First-principles data

Cs2PdF6 [Fm-3m, no. 225] by r2SCAN -> √⟨u²⟩ per Cartesian component for Cs at 298 K 0.156 Å, √⟨u²⟩ per Cartesian component for Pd at 298 K 0.134 Å, √⟨u²⟩ per Cartesian component for F at 298 K 0.171 Å
ZnTi(BO3)2 [P21/c] by r2SCAN -> √⟨u²⟩ per Cartesian component for Zn at 298 K 0.089 Å, √⟨u²⟩ per Cartesian component for Ti at 298 K 0.064 Å, √⟨u²⟩ per Cartesian component for B at 298 K 0.070 Å, √⟨u²⟩ per Cartesian component for O at 298 K 0.076 Å
CuAlSnS4 [Imma, no. 74] by r2SCAN -> √⟨u²⟩ per Cartesian component for Cu at 298 K 0.108 Å, √⟨u²⟩ per Cartesian component for Al at 298 K 0.088 Å, √⟨u²⟩ per Cartesian component for Sn at 298 K 0.082 Å, √⟨u²⟩ per Cartesian component for S at 298 K 0.080 Å
α-zinc phosphide [P42/nmc, no. 137] by r2SCAN -> √⟨u²⟩ per Cartesian component for Zn at 298 K 0.135 Å, √⟨u²⟩ per Cartesian component for P at 298 K 0.099 Å